InAlPAs (I212121), Ge dopant on an Al site (Ge_Al), 1 in 8 / r2SCAN+D3(BJ)-ATM / substitution energy E_sub: 2.18 eV
Ca4AuAgN2(010) slab (Amm2), 8.8 Å film / DFT-r2SCAN / calculated energy band gap: 0.00 eV
Nb2Cr3Si (P63/mmc), neutral antisite Cr on the Nb sublattice (Cr_Nb), 36-atom cell / DFT (LDA) / D(E) averaged from about 0.4 eV below to about 0.4 eV above E_F: 0.707 states/eV per atom
SeS2 (P1), Ga substituting for Se (site 1 of 2), 1 in 12 / PBEsol+D3(BJ) / calculated largest energy gap near the Fermi level: 0.583 eV / calculated energy gap between occupied and unoccupied states: 0.181 eV
Pd2Au3Sn2 (C2/m), (001) surface, 7.7 Å film / DFT-HSE06 / D(E) averaged from about 0.2 eV below to about 0.2 eV above E_F: 0.322 states/eV per atom
LaCoBN (P4/nmm), (100) surface, 16.6 Å film / DFT-HSE06 / work function: 2.78 eV
Pb6S2Se3Te (P3m1), neutral Pb vacancy (site 6 of 6), 36-atom cell / DFT-r2SCAN / calculated largest energy gap near the Fermi level: 0.946 eV / calculated energy gap between occupied and unoccupied states: 0.000 eV
Ni2CuBi4 (P21/m), Li dopant on a Cu site (Li_Cu), 1 in 4 / HISS / D(E) averaged from about 0.4 eV below to about 0.4 eV above E_F: 0.277 states/eV per atom
KLiMgO2 (C2/m) / DFT-HSE06 / calculated largest energy gap near the Fermi level: 5.147 eV / calculated energy gap between occupied and unoccupied states: 5.147 eV
Ni3AuPb6 (C2/m) / DFT-r2SCAN / cell volume per atom: 22.5 Å^3/atom
VNi2Al(110) slab (P4/mmm), 3.7 Å film / DFT-HSE06 / calculated energy band gap: 0.00 eV; vs observed: bulk VNi2Al (Heusler, Fm-3m): band gap 0 eV (a metal, no gap)
NaSrVF6 (P312), neutral interstitial H (H_i), 27-atom cell / DFT-HSE06 / calculated energy gap between occupied and unoccupied states: 0.724 eV / net magnetic moment of the simulation cell (spin only): 7 Bohr magnetons / maximum spin magnetic moment on a single atom: 2.348 Bohr magnetons
FeIr2Rh (I-4m2) / DFT-r2SCAN / length of lattice vector a: 3.805 Å / c: 7.577 Å / theoretical density: 16.44 g cm⁻³ / average distance from each atom to its closest neighbor: 2.685 Å / minimum atomic pair distance r_min: 2.685 Å
Cd5B3O9F (Cm) / DFT-HSE06 / calculated largest energy gap near the Fermi level: 3.439 eV / calculated energy gap between occupied and unoccupied states: 3.439 eV
LaFe3B4O12 (R32), S substituting for O (site 3 of 3), 4.17% S / DFT-HSE06 (remark: not the ground state) / calculated largest energy gap near the Fermi level: 2.774 eV / calculated energy gap between occupied and unoccupied states: 2.774 eV / net magnetic moment of the simulation cell (spin only): 30 Bohr magnetons / maximum spin magnetic moment on a single atom: 4.207 Bohr magnetons
Y3CoAl3Sn2(10-10) slab (P-62m), 12.4 Å film / r2SCAN+rVV10 / E_surf: 1.25 J m⁻²
YScTi2V2Ir4 (C222) / DFT-HSE06 / bulk elastic modulus: 180 GPa
KCuH2(110) slab (C2/m), 16.6 Å film / DFT-r2SCAN / calculated energy band gap: 1.75 eV
IrInO4(001) slab (P21/c), 13.1 Å film / DFT-PBEsol / work function: 5.70 eV
Cs2HgBr(001) slab (Cmcm), 5.2 Å film / r2SCAN+SOC (remark: doubtful: it includes the strain energy of another functional's geometry) / E_surf: 0.17 J m⁻²
WMoSi2 (P4mm), (110) surface, 8.9 Å film / PET-OMat-S (machine-learned potential) / E_surf: 2.18 J m⁻²
V2AlC MAX phase (P63/mmc), Ir substituting for V, 1 in 16 / optPBE-vdW / D(E) averaged from about 0.4 eV below to about 0.4 eV above E_F: 0.607 states/eV per atom
Nb4GeC2Sb (P-6m2), neutral Sb interstitial (Sb_i), 32-atom cell / DFT-r2SCAN / D(E) averaged from about 0.4 eV below to about 0.4 eV above E_F: 0.443 states/eV per atom
Zn12SiGe5O24 (P1) / DFT-HSE06 (remark: doubtful: it includes the strain energy of another functional's geometry) / formation enthalpy: -1.75 eV per atom